DFT (r2SCAN) gives NbTiHf2N (space group P4/mmm, No. 123) a Hf 5d PDOS per atom integrated over occupied states of 2.9, a centre of gravity of the occupied Hf 5d states with respect to the Fermi energy of -2.00 eV, a Ti 3d PDOS per atom integrated over occupied states of 2.6, a centre of gravity of the occupied Ti 3d states with respect to the Fermi energy of -1.87 eV, a Nb 4d PDOS per atom integrated over occupied states of 4.3 and a centre of gravity of the occupied Nb 4d states with respect to the Fermi energy of -1.33 eV.

r²SCAN+rVV10 predicts that VTl2KO4 (space group Pmn21, No. 31) has a K 3p PDOS per atom integrated over occupied states of 5.9, a barycentre of the filled part of the K 3p band referenced to the valence band edge Ev of -12.42 eV, a Tl 6s PDOS per atom integrated over occupied states of 1.7, a barycentre of the filled part of the Tl 6s band referenced to the valence band edge Ev of -3.74 eV, a Tl 6p PDOS per atom integrated over occupied states of 0.7 and a barycentre of the filled part of the Tl 6p band referenced to the valence band edge Ev of -2.92 eV.

DFT (r2SCAN) gives Zr4C2Sb (space group Cmcm, No. 63) a Sb 5p PDOS per atom integrated over occupied states of 3.6 and a centre of gravity of the occupied Sb 5p states with respect to the Fermi energy of -3.72 eV.

DFT (r2SCAN) gives Pd3BaAsP (space group Cmcm, No. 63) an As 4p PDOS per atom integrated over occupied states of 3.9, a centre of gravity of the occupied As 4p states with respect to the Fermi energy of -3.42 eV, a P 3p PDOS per atom integrated over occupied states of 3.7 and a centre of gravity of the occupied P 3p states with respect to the Fermi energy of -4.74 eV.

DFT (r2SCAN) predicts that DyNiC2 (space group Amm2) has a Dy 5d PDOS per atom integrated over occupied states of 2.0, a centre of gravity of the occupied Dy 5d states with respect to the Fermi energy of -4.18 eV, a Ni 3d PDOS per atom integrated over occupied states of 8.7, a centre of gravity of the occupied Ni 3d states with respect to the Fermi energy of -2.92 eV, a C 2p PDOS per atom integrated over occupied states of 3.3 and a centre of gravity of the occupied C 2p states with respect to the Fermi energy of -5.68 eV.

DFT (r2SCAN) predicts that AgSc6C3 (space group P21/m, No. 11) has a Sc 3d PDOS per atom integrated over occupied states of 1.7, a centre of gravity of the occupied Sc 3d states with respect to the Fermi energy of -2.02 eV, an Ag 4d PDOS per atom integrated over occupied states of 9.7, a centre of gravity of the occupied Ag 4d states with respect to the Fermi energy of -5.29 eV, a C 2p PDOS per atom integrated over occupied states of 3.6 and a centre of gravity of the occupied C 2p states with respect to the Fermi energy of -2.38 eV.

r²SCAN+U+rVV10 gives In2Cr3F8 (space group P-1) a F 2p PDOS per atom integrated over occupied states of 5.6 and a barycentre of the filled part of the F 2p band referenced to the valence band edge Ev of -6.14 eV.

DFT (r2SCAN) gives Ni3W4Y2C3 (space group C2/c, No. 15) a C 2p PDOS per atom integrated over occupied states of 3.2 and a centre of gravity of the occupied C 2p states with respect to the Fermi energy of -5.08 eV.

r²SCAN+U predicts that Ba2CeTaO6 (space group C2/m) has a Ta 5d PDOS per atom integrated over occupied states of 2.3, a barycentre of the filled part of the Ta 5d band referenced to the valence band edge Ev of -6.02 eV, an O 2p PDOS per atom integrated over occupied states of 5.0 and a barycentre of the filled part of the O 2p band referenced to the valence band edge Ev of -4.56 eV.

DFT (r2SCAN) gives SnNi9Ta2 (space group P4/mmm, No. 123) a Sn 5p PDOS per atom integrated over occupied states of 3.2 and a centre of gravity of the occupied Sn 5p states with respect to the Fermi energy of -4.59 eV.

DFT (r2SCAN) gives Sc6AsP2S3 (space group C2/m, No. 12) a P 3p PDOS per atom integrated over occupied states of 4.1, a centre of gravity of the occupied P 3p states with respect to the Fermi energy of -3.59 eV, a S 3p PDOS per atom integrated over occupied states of 4.8 and a centre of gravity of the occupied S 3p states with respect to the Fermi energy of -5.26 eV.

r²SCAN+rVV10 gives NpPb2Rb3Se6 (space group C2/m, No. 12) a Rb 4p PDOS per atom integrated over occupied states of 6.0, a centre of gravity of the occupied Rb 4p states with respect to the Fermi energy of -10.69 eV, a Pb 6s PDOS per atom integrated over occupied states of 1.9, a centre of gravity of the occupied Pb 6s states with respect to the Fermi energy of -6.77 eV, a Pb 6p PDOS per atom integrated over occupied states of 1.6 and a Np 6d PDOS per atom integrated over occupied states of 2.4.

DFT (r2SCAN) predicts that YSc2As (space group Cmcm) has an Y 4d PDOS per atom integrated over occupied states of 2.2, a centre of gravity of the occupied Y 4d states with respect to the Fermi energy of -1.52 eV, a Sc 3d PDOS per atom integrated over occupied states of 1.8, a centre of gravity of the occupied Sc 3d states with respect to the Fermi energy of -1.43 eV, an As 4s PDOS per atom integrated over occupied states of 1.5 and a centre of gravity of the occupied As 4s states with respect to the Fermi energy of -11.61 eV.

DFT (r2SCAN) predicts that UEu2SrO6 (space group P21/c, No. 14) has a U 5f PDOS per atom integrated over occupied states of 2.6, a centre of gravity of the occupied U 5f states with respect to the Fermi energy of -2.34 eV, an O 2p PDOS per atom integrated over occupied states of 4.8 and a centre of gravity of the occupied O 2p states with respect to the Fermi energy of -3.80 eV.

DFT (r2SCAN) gives β-Ba3Ge4 (space group P42/mnm) a Ba 5p PDOS per atom integrated over occupied states of 6.0, a barycentre of the filled part of the Ba 5p band referenced to the valence band edge Ev of -13.86 eV, a Ge 4s PDOS per atom integrated over occupied states of 1.6, a barycentre of the filled part of the Ge 4s band referenced to the valence band edge Ev of -7.77 eV, a Ge 4p PDOS per atom integrated over occupied states of 3.3 and a barycentre of the filled part of the Ge 4p band referenced to the valence band edge Ev of -2.12 eV.

r²SCAN+U gives Cr3K2Cl2F6 (space group P21/c, No. 14) a F 2p PDOS per atom integrated over occupied states of 5.7 and a barycentre of the filled part of the F 2p band referenced to the valence band edge Ev of -6.24 eV.